formula	symmetry	case	functional	remark	result
gas-phase dissociative ionization e⁻ + imidazole → C3H3N2⁺ (SMILES C1=CN=C[N]1) + H + 2 e⁻	-	-	ωB97M-V//ωB97X-D3(BJ)	-	thermochemical threshold energy at 0 K 13.60 eV
monoclinic hafnium dioxide	P21/c	interstitial Mo atom, net spin 0 μB at charge 0 and 1 μB at charge -1, in a metastable form at charge 0	DD-r2SCAN	a lower electronic state was found; the host also self-traps holes; such values missed their lab check	vertical emission energy if radiative (hole capture at charge -1) 4.19 eV; vertical photoionization energy (hole release from charge 0) 6.53 eV
CaZrO3 with the perovskite structure	-	(111) film at 0% biaxial strain, space group P21/c, pseudocubic axes a ≤ b ≤ c, single domain at 0 K and fixed strain	DFT (LDA)	not checked against measurements	lowest principal static permittivity 28.6; middle principal static permittivity 30.3; highest principal static permittivity 55.7
the gas-phase dissociative electron attachment e⁻ + InCl2(NMe2) → InCl2 + NMe2⁻	-	-	CCSD(T)//ωB97X-D3(BJ)	not checked against measurements	thermochemical threshold energy at 0 K 1.97 eV
clean TiN(100) surface	-	reaction Ru(tmm)(CO)3 → Ru(tmm)(CO)2* + CO* (Ru(tmm)(CO)3 = tricarbonyl(trimethylenemethane)ruthenium) at a full inhibitor layer of aniline (bound by aniline → C6H6N* + ½ H2; 4.5 per nm²), less one molecule per cell,, 1.78 nm² cell	optB88-vdW//r2SCAN+rVV10	not checked against measurements; from a constrained structure, not a true saddle	transition-state energy (relative to the separated reactants) 0.23 eV; activation barrier (from the adsorbed state) 0.80 eV; shift of the transition-state energy by the inhibitor (inhibited less uninhibited surface, each at its best site) 0.80 eV
elementary step Mo(NH2)I3* → Mo(NH2)I2* + I* on β-Mo2N(001) (Mo/N termination)	-	-	r2SCAN+rVV10//rev-vdW-DF2	this method puts whole depositions too far uphill; the program warned about an electronic state; close to its periodic image, so may depend on the cell's size	reaction energy (each species adsorbed separately) -0.48 eV
CoSi	P213	Mn on Si's site	DFT-r2SCAN	not checked against measurements	formation energy relative to that of Mn's most stable site (extreme Co-rich limit, where a native defect costs no energy) 0.00 eV; formation energy relative to that of Mn's most stable site (extreme Si-rich limit, where a native defect costs no energy) 2.01 eV; formation energy relative to that of Mn's most stable site (chemical potentials midway between their two extremes) 0.33 eV
a-InGaZnO (In:Ga:Zn = 4:2:3)	-	O atom (bonded to 3 In and 1 Zn; 3.88 Å from the defect) at interstitial H (charge -1; as a hydroxyl; nearest metals In at 2.4 Å, In at 2.5 Å, Ga at 2.9 Å, Ga at 2.9 Å and In at 3.1 Å)	DFT-r2SCAN	such values missed their lab check; a learned potential made the glass; it may ionize in a larger cell; metals trap two of the electrons, and in HSE06 such forms are almost never as stable as charge +1; includes a lasting rearrangement of the glass	quadrupole coupling C_Q of ¹⁷O -2.33 MHz; field-gradient asymmetry η 0.59
pristine GaN(10-10)	-	etch step Br2(g) → Br (on 1 Ga) + Br (on 1 N) (Br2 breaking its Br-Br bond), 0.99 nm² cell	RPBE//r2SCAN+rVV10	not checked against measurements; a lower path may exist	activation barrier (from the adsorbed state) 0.20 eV; transition-state energy (relative to the separated reactants) -0.47 eV; reverse barrier 0.64 eV
scandium trialuminide	Pm-3m	W diffusion by exchange with a vacancy, on Al's site, paired with a vacancy of Al	RPBE on r2SCAN geometries	not checked against measurements; activation energies built on it missed their lab check	migration barrier (in all three dimensions) 2.16 eV; top of the highest hop in which the guest moves (above the lowest guest-vacancy pair) 2.16 eV
Mo(CO)3⁺ + C6H6 + 2e⁻ channel in electron ionization of gas-phase Mo(C6H6)(CO)3	-	-	B2GP-PLYP-D3(BJ)//ωB97X-D3(BJ)	not checked against measurements	thermochemical threshold energy at 0 K 11.12 eV
bare alpha-Al2O3(0001)	-	etch step *Al + *OH + HCl(g) → *Al-Cl + H2O(g) (HCl turning OH into H2O; once the site has reacted with 1 HCl), 1.37 nm² cell	r2SCAN+rVV10	-	length of the new Al-Cl bond in the product 2.12 Å
single N-for-O substitution in a low-density model of amorphous InGaZnO4 at 4.75 g/cm³	-	at an O site originally bonded to Ga at 1.84 Å, In at 2.04 Å, In at 2.11 Å, Fermi level at the conduction band minimum, against ½N2 and ½O2	DFT-HSE06	a learned potential made the glass; not checked against measurements, and a related check on crystals missed; a single hole may be bound too weakly; one site in one model	formation energy (charge 0) 4.75 eV
water attack on Ge(SiH3)2F–H (molecular model of SiGe) with Ge–H bond scission in the aqueous phase	-	3 further explicit waters, in pure water, associative path	r2SCAN-D4/SMD//B3LYP-D4	this method missed its lab check; the change with temperature is unreliable; ωB97M-V's barriers for Ge and SiGe are far above those from measured etch rates	log10 of the Eyring rate per bond in s⁻¹ (80 °C, in pure water) -4.6; log10 of the Eyring rate per bond in s⁻¹ (160 °C, in pure water) -2.9
the gas-phase reaction AlMe2(NC4H8) → AlMe2 + NC4H8	-	NC4H8: pyrrolidino	CCSD(T)//PBE0-D3(BJ)	not checked against measurements	bond dissociation enthalpy at 298 K 397.5 kJ/mol
bare rutile SnO2(110)	-	ordered monolayer of the thiol C8H18S (R-SH → RS* + H*, R = octyl, H* on a surface anion), 2.33 molecules per nm², 1 per cell	optB88-vdW on rev-vdW-DF2 geometries	this kind of calculation missed its lab check; sensitive to the slab's thickness; such changes were mostly too negative	change in work function on coating (the step in the vacuum level, with no band bending) -1.36 eV
Si dangling bond back-bonded to three Si atoms near the HfO2/Si(001) interface	-	0.6 Å into the Si from interface 1, the upper (001) face of Si against HfO2, total charge 0, reaction: Si• + H2O → Si-OH + H	r2SCAN+rVV10	one path at one site in one model; the released atom ends up bonded, not free; an end point may not be fully relaxed; more than one step, with one saddle converged; not checked against measurements	forward barrier 1.46 eV; reverse barrier 1.18 eV
free-standing rutile (P42/mnm) TiO2(001) slab with 10 cation layers	-	2×2 cell, with 2 × (O replaced by 2 F) on each face per 84 Å² cell	LDA on r2SCAN+rVV10 geometries	not checked against measurements	surface energy (mean of both faces, relative to the crystal and free HF and H2O at 0 K) 0.7 J/m²; energy change from the bare film (per O replaced by 2 F, taking up HF and giving off H2O, negative if favorable) -2.335 eV; magnitude of the difference between its faces' vacuum levels 0.01 eV
amorphous Si3N4 with 4.3 NH2 and 4.3 NH per nm²	-	bis(tert-butylimido)bis(dimethylamido)molybdenum adsorbed on a full inhibitor layer of butanal (bound by butanal → C4H8O*; 0.9 per nm²), 1.16 nm² cell, gas at 10 Pa	transition-state theory on r2SCAN+rVV10	not checked against measurements; crowded by its periodic images; one patch of a glass that a learned potential made; the slab has a lower form; with estimated vibrations	log10 of the equilibrium fractional coverage by the intact molecule, ignoring reactions (250 °C) -4.8
MoOI3 adsorbate on Mo(321)	-	-	optB88-vdW//rev-vdW-DF2	the same calculation in rev-vdW-DF2 missed its lab check; a pose with a barely broken bond is lower; some starts fell apart, so it may be short-lived	adsorption energy (negative if bound) -7.34 eV; formation energy (against Mo(s), HI(g), H2O(g) and H2(g)) -8.41 eV
methyl-terminated OSG (SiCOH) with Me/Si ≈ 0.67 (Si27C18O45H54 cell)	-	one H2O molecule, at one cell's bottleneck, centred 2.19 Å from the nearest atom of the undisturbed glass, closest contact H to H 2.23 Å	PBE0-D3(BJ) on r2SCAN+rVV10 geometries	not checked against measurements; the glass is a bond-switching model; a lower path may be missing; the top is approximate, as no saddle converged	barrier to permeation (highest point of the easiest path through the glass, relative to the free gas) -0.21 eV; barrier to diffusion (highest point of the easiest path through the glass, relative to the lowest site) 0.23 eV
IrAl	Pm-3m	isolated [110] nanowire with a diameter of 1.53 nm, made, 58 atoms per repeat, as Al29Ir29	PBEsol on rescaled r2SCAN geometries	this method missed its lab check on elements' work functions	work function 4.56 eV
h-BN	P63/mmc	B on N's site next to interstitial H, at the measured lattice, charge -1, Cs symmetry	RPBE	-	bond length B-H (the shortest at the defect) 1.217 Å
gaseous Hf(SH)2⁻	-	doublet, anion of: bis(sulfanyl)hafnium	ωB97X-D3(BJ)	-	Hirshfeld charge on the Hf atom -0.23 e; Hirshfeld charge on each sulfanyl ligand -0.39 e; Hirshfeld spin population on the Hf atom 0.95; Hirshfeld spin population on each sulfanyl ligand 0.02
cation-codoped polar orthorhombic ZrO2 containing Y (6.25% of cation sites) and Nb (6.25% of cation sites)	-	stress-free, one quasi-random Zr28Y2Nb2O64 cell, uniform polarization reversal with oxygen crossing the cation planes, through Pbcm	DFT-PBEsol	not checked against measurements	switching barrier 127.6 meV per formula unit; energy of the reversed state relative to the start, with the dopants left in place 0.5 meV per formula unit; spontaneous polarization (half the charge switched along c) 66.5 μC/cm²
a-InGaO (In:Ga = 3:1)	-	O atom (bonded to 2 In and 1 Ga; 3.65 Å from the defect) at an O vacancy holding one H (charge +1; as H on metal; the missing O was bonded to 3 In and 1 Ga; nearest metals Ga at 1.7 Å, In at 2.2 Å, In at 2.5 Å, Ga at 3.3 Å and In at 3.4 Å)	HSE06 on r2SCAN geometries	such values missed their lab check; a learned potential made the glass	quadrupole coupling C_Q of ¹⁷O 4.79 MHz
Li2PdSb	F-43m	r2SCAN structure	LAK + Boltzmann transport with a constant relaxation time	the same calculation in r2SCAN missed its lab check on Hall coefficients for a constant mean free path	ordinary weak-field Hall coefficient at 295 K (negative if electron-like) 2.23 ×10⁻¹⁰ m³/C
cation-codoped polar orthorhombic ZrO2 containing Y (6.25% of cation sites) and Ta (6.25% of cation sites)	-	stress-free, one quasi-random Zr28Y2Ta2O64 cell, single domain, axis 1 the long one and 3 along the polarization as counted from fluorite	DFT (LDA)	not checked against measurements	elastic constant C44 85 GPa; elastic constant C55 91 GPa; elastic constant C66 128 GPa
reaction cyclo[CH2CH2CH2CH2CH2]* → cyclo[CH2CH2CH2CH2CH]* + H* on N-terminated ε-TaN(10-11)	-	-	RPBE//rev-vdW-DF2	-	activation barrier from the adsorbed reactant 0.57 eV; energy of the transition state relative to the gas-phase reactant 0.62 eV
the reaction cyclo[CH2CH2CH2CHCH]* → cyclo[CH2CH2CHCHCH]* + H* on Si-terminated NbSi2(10-12)	-	-	r2SCAN+rVV10//rev-vdW-DF2	the same calculation in rev-vdW-DF2 missed its lab check; the barrier may be too low, as DFT didn't follow the whole path	activation barrier from the adsorbed reactant 0.79 eV; energy of the transition state relative to the gas-phase reactant -0.47 eV
SiMe3Cl adsorbed on diamond(100)-(2×1), with one H on each dimer atom	-	coverage 0.99 per nm², intact	rev-vdW-DF2//r2SCAN+rVV10	not checked against measurements	adsorption energy (negative if bound) -0.32 eV
a-InZnO (In:Zn = 1:3)	-	Zn atom (bonded to 4 O and 1 H; to 5 O without the defect; 1.72 Å from the defect) at an O vacancy holding two H (charge 0; as two H on metals; the missing O was bonded to 2 In and 2 Zn; nearest metals Zn at 1.9 Å, Zn at 2.3 Å, In at 2.4 Å, In at 2.6 Å and Zn at 2.7 Å)	LAK on r2SCAN geometries	such values missed their lab check; a learned potential made the glass; includes a lasting rearrangement of the glass	quadrupole coupling C_Q of ⁶⁷Zn 14.2 MHz